Relaxed structures from a DFT study of the aqueous equilibrium [TaO(OH)4(H2O)]⁻ + C6H6O3 ⇌ [TaO(C6H5O3)(OH)3]⁻ + 2 H2O; ligand, in any protonation state: maltolate

They can include metastable forms and fragments. Learned potentials proposed many of the starting structures.

A dissolved species (6 C, 8 H, 7 O and 1 Ta atoms, charge -1, singlet), relaxed in B3LYP-D4 in a continuum of water:
22
pbc="F F F"
Ta 1.055 1.562 -1.634
C -2.589 0.501 1.79
C -1.44 -0.335 1.359
O -1.378 -1.542 1.98
C -0.414 -2.427 1.722
C 0.575 -2.185 0.818
C 0.577 -0.939 0.124
O 1.439 -0.587 -0.744
C -0.482 0.001 0.428
O -0.455 1.152 -0.227
H -2.591 1.452 1.243
H -2.529 0.709 2.871
H -3.54 -0.024 1.602
H -0.518 -3.339 2.311
H 1.347 -2.932 0.633
O 0.027 0.494 -2.987
O 0.436 3.184 -2.065
O 2.704 1.307 -2.754
O 2.285 2.083 -0.143
H 0.147 -0.466 -3.011
H 2.779 1.393 0.322
H 2.567 0.94 -3.639

A dissolved species (6 C, 10 H, 8 O and 1 Ta atoms, charge -1, singlet), relaxed in B3LYP-D4 in a continuum of water:
25
pbc="F F F"
Ta 0.809 -2.004 -0.531
C -1.947 0.575 1.642
C -1.034 1.393 0.8
O -1.492 2.654 0.583
C -0.795 3.528 -0.152
C 0.395 3.212 -0.719
C 0.958 1.896 -0.549
O 2.054 1.548 -1.062
C 0.169 0.978 0.274
O 0.638 -0.244 0.502
H -2.116 1.068 2.613
H -2.927 0.466 1.148
H -1.522 -0.42 1.812
H -1.296 4.494 -0.233
H 0.928 3.956 -1.313
O 1.035 -3.507 -1.802
O 2.261 -1.162 -1.588
O -0.535 -3.013 0.581
O 2.139 -2.554 0.853
O -0.749 -1.318 -1.56
H 0.442 -4.268 -1.722
H 2.334 -0.195 -1.411
H -0.261 -3.575 1.318
H 1.883 -2.852 1.736
H -1.368 -0.657 -1.22

A dissolved species (6 C, 8 H, 7 O and 1 Ta atoms, charge -1, singlet), relaxed in B3LYP-D4 in a continuum of water:
22
pbc="F F F"
Ta 1.53 1.498 1.379
C -3.116 0.3 -0.37
C -1.819 -0.377 -0.624
O -1.918 -1.467 -1.428
C -0.857 -2.203 -1.764
C 0.399 -1.913 -1.322
C 0.583 -0.784 -0.472
O 1.702 -0.41 0.012
C -0.589 -0.001 -0.131
O -0.395 1.046 0.654
H -3.554 0.664 -1.315
H -2.973 1.151 0.307
H -3.835 -0.402 0.082
H -1.118 -3.038 -2.415
H 1.243 -2.539 -1.615
O 1.163 0.098 2.784
O 1.117 2.938 2.349
O 1.824 2.427 -0.387
O 3.493 1.343 1.675
H 1.189 -0.835 2.529
H 1.952 1.885 -1.178
H 3.977 0.621 1.249

A dissolved species (6 C, 10 H, 8 O and 1 Ta atoms, charge -1, singlet), relaxed in B3LYP-D4 in a continuum of water:
25
pbc="F F F"
Ta -1.224 1.133 1.36
C 0.377 -0.952 -3.14
C 0.959 -1.052 -1.778
O 2.093 -1.799 -1.715
C 2.756 -2.001 -0.576
C 2.343 -1.472 0.611
C 1.165 -0.677 0.617
O 0.659 -0.111 1.644
C 0.467 -0.475 -0.626
O -0.618 0.268 -0.55
H 0.121 -1.952 -3.526
H -0.53 -0.335 -3.117
H 1.101 -0.499 -3.838
H 3.641 -2.622 -0.713
H 2.909 -1.656 1.525
O 0.059 2.593 0.853
O -2.723 2.07 2.363
O -2.539 1.792 -0.056
O -0.542 1.378 3.247
O -2.095 -0.641 1.651
H -3.439 2.298 1.753
H -1.73 -1.447 1.259
H -2.252 1.476 -0.925
H -1.147 1.923 3.77
H 0.191 2.759 -0.091

A dissolved species (6 C, 8 H, 7 O and 1 Ta atoms, charge -1, singlet), relaxed in B3LYP-D4 in a continuum of water:
22
pbc="F F F"
Ta -0.734 1.521 -1.775
C 1.48 0.604 2.742
C 0.836 -0.35 1.803
O 0.853 -1.638 2.233
C 0.317 -2.633 1.524
C -0.286 -2.428 0.32
C -0.344 -1.102 -0.197
O -0.879 -0.77 -1.305
C 0.25 -0.044 0.595
O 0.18 1.178 0.089
H 1.428 1.624 2.341
H 2.537 0.334 2.901
H 0.977 0.577 3.722
H 0.421 -3.599 2.019
H -0.714 -3.266 -0.231
O -1.713 1.158 -3.491
O -0.421 3.279 -1.779
O 0.951 0.847 -2.661
O -2.53 1.546 -0.878
H -1.165 0.923 -4.253
H 1.541 1.531 -3.009
H -2.985 0.708 -0.711

A dissolved species (6 C, 10 H, 8 O and 1 Ta atoms, charge -1, singlet), relaxed in B3LYP-D4 in a continuum of water:
25
pbc="F F F"
Ta -0.087 -1.609 -1.536
C 1.515 2.098 0.013
C 0.519 1.559 0.978
O 0.077 2.493 1.862
C -0.816 2.186 2.809
C -1.332 0.939 2.938
C -0.934 -0.112 2.036
O -1.402 -1.28 2.101
C 0.059 0.262 1.029
O 0.508 -0.662 0.188
H 2.366 2.545 0.552
H 1.06 2.89 -0.605
H 1.88 1.303 -0.645
H -1.066 3.041 3.438
H -2.061 0.732 3.723
O 1.393 -0.663 -2.56
O -1.131 0.017 -1.995
O 1.223 -3.061 -1.24
O -1.472 -2.429 -0.387
O -0.864 -2.568 -3.085
H 2.295 -1.009 -2.543
H -0.752 0.765 -2.476
H 2.12 -3.111 -1.599
H -1.468 -2.126 0.552
H -1.628 -2.198 -3.548

A dissolved species (6 C, 8 H, 7 O and 1 Ta atoms, charge -1, singlet), relaxed in B3LYP-D4 in a continuum of water:
22
pbc="F F F"
Ta -2.216 -0.792 -0.861
C 1.364 0.993 2.516
C 1.475 0.599 1.088
O 2.725 0.73 0.577
C 3.021 0.424 -0.685
C 2.081 -0.045 -1.556
C 0.751 -0.207 -1.09
O -0.224 -0.638 -1.806
C 0.452 0.13 0.284
O -0.794 -0.041 0.664
H 2.023 0.369 3.142
H 0.329 0.875 2.86
H 1.67 2.044 2.652
H 4.072 0.592 -0.921
H 2.354 -0.287 -2.584
O -2.409 1.189 -1.199
O -1.668 -2.596 -0.163
O -3.744 -0.772 0.413
O -2.894 -1.382 -2.41
H -1.155 -2.626 0.657
H -4.317 0.008 0.419
H -2.897 1.434 -1.998

A dissolved species (6 C, 10 H, 8 O and 1 Ta atoms, charge -1, singlet), relaxed in B3LYP-D4 in a continuum of water:
25
pbc="F F F"
Ta 0.105 -1.811 1.295
C 1.795 0.904 -1.669
C 0.436 1.36 -1.274
O 0.194 2.659 -1.593
C -0.98 3.236 -1.313
C -1.987 2.568 -0.698
C -1.82 1.189 -0.315
O -2.719 0.527 0.267
C -0.526 0.595 -0.654
O -0.31 -0.683 -0.364
H 1.948 1.047 -2.751
H 2.565 1.492 -1.143
H 1.929 -0.156 -1.424
H -1.017 4.279 -1.632
H -2.927 3.079 -0.485
O -0.499 -3.39 0.231
O 1.965 -2.331 0.721
O 0.925 -0.133 1.983
O 0.301 -2.675 3.067
O -1.763 -1.501 1.886
H 0.049 -3.801 -0.451
H 2.142 -3.172 0.278
H 1.247 0.576 1.409
H 1.174 -3.015 3.312
H -2.228 -0.844 1.316

A dissolved species with 12 outer waters (6 C, 32 H, 19 O and 1 Ta atoms, charge -1, singlet), relaxed in B3LYP-D4 in a continuum of water:
58
pbc="F F F"
Ta 0.865 0.49 0.316
C -2.643 0.913 4.011
C -1.652 -0.167 3.77
O -1.748 -1.208 4.635
C -0.95 -2.275 4.562
C 0.007 -2.404 3.603
C 0.161 -1.355 2.652
O 0.991 -1.359 1.685
C -0.688 -0.194 2.788
O -0.487 0.781 1.905
H -2.912 1.4 3.064
H -2.228 1.683 4.684
H -3.547 0.498 4.479
H -1.165 -3.009 5.339
H 0.634 -3.295 3.563
O -0.627 -0.641 -0.531
O 0.449 2.05 -0.486
O 2.078 -0.464 -0.958
O 2.418 1.084 1.343
H -0.472 -1.592 -0.623
H 3.014 0.472 1.834
H 1.696 -1.142 -1.572
O -3.613 1.675 -1.422
H -3.026 2.375 -1.045
H -3.575 0.951 -0.756
O -1.82 3.53 -0.41
H -0.987 3.008 -0.533
H -1.83 3.65 0.563
O 1.26 -2.35 -2.78
H 1.813 -2.014 -3.524
H 0.338 -2.318 -3.123
O 4.206 -0.717 2.491
H 3.709 -1.379 2.995
H 4.325 -1.117 1.593
O -1.622 0.316 -2.861
H -1.203 -0.019 -2.024
H -2.408 0.809 -2.528
O -1.358 -2.233 -3.795
H -1.346 -2.275 -4.763
H -1.587 -1.297 -3.579
O -1.124 3.47 2.322
H -1.732 3.526 3.073
H -0.914 2.512 2.24
O 4.409 -1.522 -0.109
H 4.347 -2.474 -0.278
H 3.55 -1.145 -0.443
O 2.826 1.062 -3.161
H 1.968 1.524 -3.313
H 2.663 0.577 -2.317
O 0.326 2.297 -3.208
H -0.37 1.606 -3.292
H 0.42 2.351 -2.227
O -3.179 -0.405 0.4
H -2.238 -0.527 0.107
H -3.627 -1.225 0.144
O 2.888 -1.176 -4.714
H 2.879 -0.306 -4.233
H 2.434 -1.006 -5.552

A dissolved species with 12 outer waters (6 C, 32 H, 19 O and 1 Ta atoms, charge -1, singlet), relaxed in B3LYP-D4 in a continuum of water:
58
pbc="F F F"
Ta 0.821 0.202 -0.563
C -2.933 -1.079 2.726
C -1.74 -1.847 2.285
O -1.649 -3.078 2.851
C -0.652 -3.921 2.577
C 0.346 -3.608 1.705
C 0.317 -2.335 1.071
O 1.175 -1.922 0.224
C -0.766 -1.436 1.403
O -0.747 -0.258 0.792
H -3.095 -0.213 2.074
H -2.801 -0.717 3.759
H -3.825 -1.723 2.705
H -0.74 -4.861 3.122
H 1.143 -4.322 1.499
O -0.217 -0.808 -1.947
O 0.138 1.852 -0.901
O 2.427 0.064 -1.708
O 1.983 0.66 0.983
H -0.802 -1.573 -1.745
H 2.622 0.012 1.36
H 2.386 -0.077 -2.685
O -0.319 0.112 -4.416
H -1.002 -0.32 -4.95
H -0.379 -0.282 -3.496
O 2.383 -0.251 -4.451
H 2.615 -1.153 -4.717
H 1.408 -0.182 -4.6
O -1.593 2.048 2.169
H -1.382 1.242 1.648
H -1.349 2.797 1.577
O 4.51 -1.404 -0.783
H 4.378 -2.305 -1.115
H 3.747 -0.881 -1.149
O 1.569 4.557 2.181
H 1.431 3.673 2.613
H 1.397 5.209 2.877
O 3.875 -1.175 1.869
H 4.621 -0.756 2.323
H 4.187 -1.318 0.94
O -2.583 1.741 -1.368
H -2.954 2.441 -0.81
H -1.609 1.775 -1.197
O -0.614 4.059 0.47
H -0.274 3.308 -0.081
H 0.151 4.329 1.024
O 0.209 2.755 -3.53
H 0.211 2.496 -2.579
H -0.027 1.918 -3.981
O 1.053 2.048 3.13
H 0.085 2.044 2.953
H 1.42 1.531 2.367
O -2.108 -2.744 -1.352
H -2.769 -2.028 -1.17
H -2.434 -3.188 -2.148
O -3.813 -0.661 -0.875
H -4.092 -0.649 0.052
H -3.342 0.2 -1.012
